First-principles data

With PBE0, we obtain for a Si_Hf-Sr_Hf pair in HfO2 (space group #29) a pair binding energy (Si_Hf^{0} + Sr_Hf^{-2} ⇌ (Si_Hf-Sr_Hf)^{-2}, energy cost of separating the pair) of 0.87 eV.